DFT results

TiTaAlC (space group P63mc) by BEEF-vdW -> density of states N(E) averaged over approximately EF ± 0.2 eV 0.358 states/eV per atom
tetragonal SnScTe (space group P4/nmm, #129), at 1 GPa by r2SCAN -> density of states N(E) averaged over approximately EF ± 0.2 eV 0.451 states/eV per atom
tetragonal CoMo2Ta3 (space group P4/mmm, #123) by mBEEF -> density of states N(E) averaged over approximately EF ± 0.2 eV 0.744 states/eV per atom
trigonal AuIr2Mg6 (space group P-3m1, #164) by r2SCAN -> density of states N(E) averaged over approximately EF ± 0.2 eV 0.386 states/eV per atom
tetragonal Ga2CuLaAg (space group I-4m2, #119) by r2SCAN -> density of states N(E) averaged over approximately EF ± 0.2 eV 0.513 states/eV per atom, Drude plasma energy ħω_p averaged over directions 5.431 eV, basal-plane Drude plasma energy ħω_p 4.935 eV, ħω_p,c 6.307 eV, directionally averaged resistivity–mean free path product 12.24 10⁻¹⁶ Ω m², in-plane ρλ product 14.57 10⁻¹⁶ Ω m²
tetragonal InZnSr4 (space group P4/mmm, #123), +2.4% uniaxial strain along [001] by r2SCAN -> density of states N(E) averaged over approximately EF ± 0.2 eV 0.789 states/eV per atom, E_strain 1.890 meV/atom, tension-positive uniaxial stress 0.563 GPa
hexagonal Cu2Pt3Ba (space group P6/mmm, #191) by LDA -> density of states N(E) averaged over approximately EF ± 0.2 eV 0.455 states/eV per atom
Au4Ag2ZnCd (space group I4/mmm), +3% uniaxial strain along [110], other dimensions held by BLYP -> density of states N(E) averaged over approximately EF ± 0.2 eV 0.293 states/eV per atom
Ga3AlN3As (space group Pm), +2.4% biaxial strain in the (001) plane by LAK -> density of states N(E) averaged over approximately EF ± 0.2 eV 0.019 states/eV per atom
Cu8Ga (space group I4/mmm) by PBEsol -> density of states N(E) averaged over approximately EF ± 0.2 eV 0.328 states/eV per atom, G_VRH 52.80 GPa, E_VRH 142.8 GPa, c11 257.6 GPa, c12 84.41 GPa, c13 142.4 GPa
orthorhombic Al2CuZnAg4 (space group Cmmm, #65) by PBEsol -> density of states N(E) averaged over approximately EF ± 0.2 eV 0.230 states/eV per atom
tetragonal Pd2Ti (space group I4/mmm, #139) by HSE06 -> density of states N(E) averaged over approximately EF ± 0.2 eV 0.465 states/eV per atom, Fermi velocity averaged over the Fermi surface 3.897 10⁵ m/s
Co4PtNi (space group P6/mmm), at 6 GPa by HSE06 -> density of states N(E) averaged over approximately EF ± 0.2 eV 0.341 states/eV per atom, spin polarisation of the electronic states near the Fermi level -38.66 %, maximum spin magnetic moment on a single atom 2.219 Bohr magnetons
monoclinic Cr2FeS4 (space group C2/m, #12), -0.8% biaxial strain in the (001) plane by PBEsol -> density of states N(E) averaged over approximately EF ± 0.2 eV 0.641 states/eV per atom, E_strain 1.596 meV/atom, mean in-plane stress σ∥ (positive = tensile) -2.552 GPa
Pt (space group Fm-3m), +1.5% biaxial strain in the (111) plane by HSE06 -> density of states N(E) averaged over approximately EF ± 0.2 eV 1.292 states/eV per atom, Fermi velocity averaged over the Fermi surface 5.375 10⁵ m/s
Ti3S4Se2 (space group P3m1) by r2SCAN+rVV10 -> density of states N(E) averaged over approximately EF ± 0.2 eV 0.175 states/eV per atom